{"compound": "hydroxylated α-Al2O3(0001), with 15.3 bridging OH per nm²", "system": "reaction O-H* + SiMe2(OMe)2 → O-SiMe2(OMe)* + MeOH (first ligand exchange), 1.37 nm² cell", "method": "rev-vdW-DF2//r²SCAN+rVV10", "remark": "r2SCAN+rVV10 missed its lab check on barriers; a higher saddle may lie on the way", "E_act (adsorbed reactants → TS) [eV]": 1.24, "energy of the transition state with respect to the infinitely separated reactants [eV]": 0.48, "reverse activation energy relative to the adsorbed products [eV]": 1.24, "overall energy barrier including desorption (largest rise from any state to a subsequent one) [eV]": 1.24}